First-principles data

| crystal | space group | system | method | ⟨d_NN⟩ [Å] | vertical distance between the film's topmost and bottommost nuclei [Å] | minimum distance between any two atoms [Å] |
|---|---|---|---|---|---|---|
| InAl2P3 | Cc | (010) surface, 11.9 Å film | HSE06 hybrid DFT | 2.374 | 10.26 | 2.306 |